Simulation summary

According to PBEsol on HSE06 geometries, interstitial H (charge -1; 3.0 Å into the amorphous HfO2 from the interface; nearest its centre are H at 0.0 Å, Hf at 1.9 Å and Hf at 2.0 Å) in a stack of amorphous HfO2 on amorphous SiO2 (remark: atoms' shifts narrowly missed their lab check; one small model of the interface) has a defect-induced Hf 4f core-level binding-energy shift without final-state effects, for an individual atom 3.6 Å from the defect centre of -0.17 eV, a defect-induced O 1s core-level binding-energy shift without final-state effects, for an individual atom 3.7 Å from the defect centre of -0.27 eV and a defect-induced Hf 4f core-level binding-energy shift without final-state effects, for an individual atom 3.8 Å from the defect centre of -0.28 eV.

According to DFT (r2SCAN), TaN (P-6m2) (WC-type structure, under a constant hydrostatic tension of 2 GPa, in shear on (0001) along [1-100], other stresses relaxed, stress and strain counted from the hydrostatic state) has a min. Ta-N distance at max. stress (neighbors defined at zero strain) of 2.12 angstrom and a longest Ta-N distance at maximum stress among pairs that are neighbours in the undeformed lattice of 2.54 angstrom.

At the DFT (r2SCAN) level, Te on Cu's site at the coherent twin boundary on (111) in Cu (Fm-3m) (remark: not checked against measurements) shows a segregation energy at the site closest to the fault plane (negative = bound) of -0.081 eV.

At the transition-state theory on rev-vdW-DF2//r²SCAN+rVV10 level, the reaction [C6H4N3]* + Mo(CO)6 → [C6H4N3]Mo(CO)5* + CO at a full inhibitor layer of benzotriazole (bound by benzotriazole + OH* → C6H4N3* + H2O; 2.1 per nm²) on a-SiO₂ with a surface OH coverage of 4.1 per nm² (1.45 nm² cell, gas at 10 Pa) (remark: not checked against measurements; an unconfirmed saddle; one patch of a glass that a learned potential made; the slab has a lower form; with estimated vibrations) shows a common logarithm of the forward reaction rate coefficient (per second, from the adsorbed state) at 250 °C of -2.7.

According to PBEsol ΔSCF on r²SCAN geometries, a Ptᵢ center in β-Si₃N₄ (charge -2, atom: Si with 4 N at 1.77 to 1.85 Å and 1 Pt at 2.47 Å, 2.5 Å from the defect) (remark: such values missed their lab check; the frozen core may make Si's shifts 10 to 20% too large) has a change in silicon 2p binding energy from its perfect-crystal value of -1.24 eV.

At the rev-vdW-DF2 level, the MoOF₄ + B → MoOF₃ + BF reaction with all species adsorbed on Mo(110) (remark: this method puts whole depositions too far uphill) shows a reaction energy with each species adsorbed separately of -0.96 eV.

According to HSE06 on r²SCAN geometries, an O atom (bonded to 1 Ga and 2 Zn; to 1 In, 1 Ga and 2 Zn without the defect; 2.96 Å from the defect) at an O vacancy holding one H (charge +1; as H on metal; the missing O was bonded to 1 Ga and 2 Zn; nearest metals Ga at 1.7 Å, Zn at 2.2 Å, Zn at 2.3 Å, Ga at 3.2 Å and Ga at 3.4 Å) in amorphous InGaZnO₄ (remark: such values missed their lab check; a learned potential made the glass; the sign means little, as η is near 1) has a ¹⁷O C_Q of 3.79 MHz.

At the RPBE//rev-vdW-DF2 level, the CHCHCHCHC_ads → CHCHCHCH_ads + C_ads step on Si-terminated TiSi₂(111) with the C54 structure (remark: not checked against measurements; the surface itself rearranges) shows a reaction energy with each species adsorbed separately of 0.68 eV.

At the rev-vdW-DF2 level, an ordered monolayer of the phosphonic acid C11H25O4P (R-PO(OH)2 → RPO3H* + H*, R = 11-hydroxyundecyl, H* on a surface anion) on bare α-Al2O3(0001) (3.41 molecules per nm², 2 per cell) (remark: this kind of calculation missed its lab check; such changes were mostly too negative; protons moved, so the layer isn't quite the equation's product; includes a rearrangement of the surface) shows a coating-induced work function change Δφ from the vacuum level shift under flat-band conditions of 0.33 eV.

At the transition-state theory on r²SCAN+rVV10 level, the reaction S-S + HF → S-F + H-S of one molecule with one S-S bond in a-GeS₂ (at one 2.02 Å bond picked for a low product and as typical, with the attacked S bonded to 1 S and 1 Ge, and the leaving S to 1 S and 1 Ge at an angle of 105° to the bond) (remark: not checked against measurements; a learned potential made the glass; may be several orders of magnitude too high; no tunnelling or back reaction) shows a common logarithm of the rate constant in s⁻¹ at T = 25 °C, given a molecule neighboring the bond of -32.6 and a log10 per-bond rate (s⁻¹, equilibrated with 1 bar of gas, 25 °C) of -33.4.

According to r²SCAN+rVV10//rev-vdW-DF2, the reaction CH2C(CH)N* → CH2CN* + CH* on Si-terminated TaSi2(10-12) (remark: not checked against measurements) has a reaction energy with each species adsorbed separately of 0.30 eV.

According to r²SCAN+rVV10, magnesium-doped Hf₀.₅Zr₀.₅O₂ in the polar Pca2_1 phase, Mg on 6.25% of cation sites with compensating V_O on 3.12% of O sites ((111) film at 0% biaxial strain, one quasi-random Hf15Zr15Mg2O62 cell) has a CN_eff(Mg) of 5.1, an average bond distance of Mg to its bonded neighbors of 2.078 angstrom, a CN_eff(Hf) of 6.6, an average bond distance of Hf to its bonded neighbors of 2.123 angstrom, a CN_eff(Zr) of 6.6 and an average bond distance of Zr to its bonded neighbors of 2.141 angstrom.

At the optB88-vdW//rev-vdW-DF2 level, the reaction Co(CH2CHCH2)(CO)3(g) + 2/3 Si3H8(g) → CoSi2(s) + 1/2 C2H4(g) + C2H2(g) + 3 CO(g) + 19/6 H2(g) (remark: this method missed its lab check, putting depositions too far uphill) shows a reaction energy from total electronic energies of 3.15 eV, a reaction free energy at 200 °C with each gas at 1 bar of -0.92 eV, a reaction free energy at 300 °C with each gas at 1 bar of -1.66 eV and a reaction free energy at 400 °C with each gas at 1 bar of -2.41 eV.

At the scalar-relativistic r²SCAN level, a pair of neutral Zn and Lu atoms in vacuum (lowest electronic state found, head-on collision, by centre-of-mass energy) (remark: not checked against measurements) shows a distance of closest approach at 1000 eV of 0.650 angstrom and a distance of closest approach at 3000 eV of 0.4744 angstrom.

At the LC-ωPBE-D3(BJ)/SMD//B3LYP-D4 level, acid attack by H₃O⁺ on the H-rich nitride or polysilazane model cluster SiH₃-NHSiH₃ in water with hydrolysis of the Si–N bond (3 further explicit waters, etchant at 1 mol/L, an alternative to the lowest path found, associative path) (remark: this method missed its lab check; rough, as a constrained structure stands in for a saddle; ωB97M-V's Si-N barriers are far below those from measured etch rates) shows a free energy of activation ΔG_act (25 °C, max. rise from reactants or any prior minimum) of 38.0 kJ mol⁻¹.

At the r²SCAN with spin–orbit coupling level, Li2AuSn2 (I41/amd) (r2SCAN structure) shows a mean Fermi velocity vF of 8.26 ×10⁵ m/s.

At the ωB97X-D3(BJ) level, gaseous Zn(OAc)2 (name: bis(acetato)zinc) shows a stockholder (Hirshfeld) charge on Zn of 0.63 e and a Hirshfeld charge on each acetato ligand of -0.31 e.

According to r²SCAN with HSE06 band edges, a Nb_Bi center in ferroelectric SrBi₂Ta₂O₉ (with the pure elements as reservoirs) (remark: not checked against measurements) has a defect formation energy at mid-gap of -4.60 eV and a most stable charge state with the Fermi level at midgap of 2 e.

According to DFT (r2SCAN), an O atom (bonded to 2 In and 2 Zn; 2.66 Å from the defect) at an O vacancy (charge 0; the missing O was bonded to 1 In and 3 Zn; nearest metals In at 1.2 Å, Zn at 2.0 Å, Zn at 2.4 Å, Zn at 2.8 Å and Zn at 3.3 Å) in amorphous indium gallium zinc oxide with an atomic ratio of In:Ga:Zn = 3:1:1 (remark: such values missed their lab check; a learned potential made the glass) has a ¹⁷O C_Q of 3.95 MHz and a η (EFG) of 0.81.

At the r²SCAN+rVV10 level, the band of the rock of NH2 bonded to Al (mixed with the Al-N stretch of NH2 bonded to Al; motion of the slab's own bonds; 7 modes per cell) at the reacting site before the step N-H* + HfCl4 → N-HfCl3* + HCl on saturated AlN(101̄0) with one Al–NH₂ bond per topmost Al and one N–H bond per topmost N (0.9 nm² cell) (remark: not checked against measurements) shows an integrated IR absorption intensity per cell, polarised along the surface normal of 79 km/mol.

At the DD-RSH-CAM level, vanadium at the silicon position in sinoite (Si₂ON₂) (remark: less sure for a partly filled d or f shell; the host's gap may be too wide; this method missed its lab check) shows an E(0/1+) - E_VBM of 1.83 eV, an E_CBM - E(0/1+) of 6.27 eV, an E(1-/0) - E_VBM of 3.63 eV and an E_CBM - E(1-/0) of 4.48 eV.

At the PBEsol on r²SCAN+rVV10 geometries level, an unsupported (011) thin film of polar orthorhombic HfO₂ (space group Pmn21) with a thickness of 5 metal-atom layers (indexed on a 3.4 × 5.1 × 3.8 Å cell, with 2 H2O taken up on each face per 43 Å² cell, faces named by its polarization as cut) (remark: not checked against measurements; the film left that phase as it relaxed, and what it became depends on the search; sensitive to the arrangement of H) shows a vacuum level difference between the polar faces (positive minus negative) of 0.39 eV.

At the transition-state theory on optB88-vdW//r²SCAN+rVV10 level, the reaction [C5H7O2]* + Ru(C6H6)(chd) → [C5H7O2]Ru(C6H6)* + chd (Ru(C6H6)(chd) = (benzene)(1,3-cyclohexadiene)ruthenium) at a full inhibitor layer of acetylacetone (enol) (bound by Hacac → C5H7O2* + ½ H2; 2.5 per nm²) on Ru(0001) (clean surface) (1.57 nm² cell, gas at 10 Pa) (remark: not checked against measurements; from a constrained structure, not a true saddle; with estimated vibrations) shows a log10 of the net turnover frequency in s⁻¹ at 150 °C, neglecting competing reactions of -22.5, a log10 of the net turnover frequency in s⁻¹ at 250 °C, neglecting competing reactions of -18.4 and a log10 of the net turnover frequency in s⁻¹ at 350 °C, neglecting competing reactions of -15.6.

At the DFT-PBEsol level, the Σ33 (441)/[11̄0] symmetric tilt boundary of bcc-W (remark: not checked against measurements) shows a separation energy of 5.15 J/m2.

At the optB88-vdW//rev-vdW-DF2 level, CCHCHCHCCHC* dissociation into CCHCHCHC* and CHC* on Ni(111) (remark: the same calculation in rev-vdW-DF2 missed its lab check) shows an energy barrier for the surface reaction from the adsorbed initial state of 0.86 eV.

At the CCSD(T)//ωB97X-D3(BJ) level, the gas-phase dissociative electron attachment e⁻ + SF2Cl → SFCl⁻ + F (remark: not checked against measurements) shows a thermodynamic energy threshold E_thr at 0 K of 0.23 eV.

At the HSE06 (relaxed in HSE06) level, fluorine substituting for oxygen in amorphous indium gallium zinc oxide (In:Ga:Zn = 2:3:1) (at an O site originally bonded to Ga at 1.84 Å, Ga at 1.87 Å, In at 2.07 Å, Fermi level at the conduction band minimum, against ½F2 and ½O2) (remark: a learned potential made the glass; not checked against measurements; one site in one model; the glass itself moved as HSE06 relaxed it) shows a defect formation energy, q = +1 of -0.27 eV.

At the binary-encounter-Bethe (BEB) theory on Hartree-Fock orbitals with an ωB97M-V threshold level, gaseous XeF4 (name: xenon tetrafluoride) (remark: not checked against measurements) shows an electron-impact total ionization cross section (TICS) at 15 eV of 0.0784 Å², an electron-impact total ionization cross section (TICS) at 20 eV of 0.667 Å², an electron-impact total ionization cross section (TICS) at 30 eV of 2.87 Å², an electron-impact total ionization cross section (TICS) at 50 eV of 5.50 Å², an electron-impact total ionization cross section (TICS) at 70 eV of 6.67 Å² and an electron-impact total ionization cross section (TICS) at 100 eV of 7.25 Å².

According to a collision-limit estimate on PBE0-D3(BJ) with Lindemann falloff, the gas-phase reaction Al(N(CH3)2)2Cp → Al(N(CH3)2)Cp + N(CH3)2 (remark: not checked against measurements) has a lg(k_upper / s⁻¹) at 300 °C, 100 Pa of N₂ of -10.2.

At the r²SCAN+rVV10 on r²SCAN geometries level, one impact of a neutral 35 eV Ar atom on Cl-terminated Si(100)-(2×1) (one Cl per dimer atom) (incident along the normal, aimed at a point 0.1 Å from the highest atom, which is Cl, on a line that passes 0.10 Å from Cl 1.9 Å above the top and 0.67 Å from Si at the top, slab at 0 K) (remark: not checked against measurements; one trajectory, not a mean) shows a lasting change in total energy on going from the undisturbed target and free incident particle to the relaxed target plus any departed particles at rest of 8.91 eV.

According to ωB97X-D3(BJ), the insertion channel of the gas-phase SiF₂ + SiCl₄ reaction leading to SiCl₃SiClF₂ has a ΔS_rxn at 298 K and 1 bar of -148.4 J/(mol K) and a ZPE correction to ΔH_rxn of 7.2 kJ mol⁻¹.

According to PBE0-D3(BJ), gaseous Al(guan)3 (guan: N,N'-diisopropyl-2-dimethylamidoguanidinato) has a shortest centre–ligand Al–N bond length of 1.977 angstrom, a longest center-to-ligand Al-N distance of 2.047 angstrom, an intrinsic atomic orbital (IAO) charge of the central Al atom of 1.06 e and a QTAIM atomic charge q(Al) at the central atom of 2.52 e.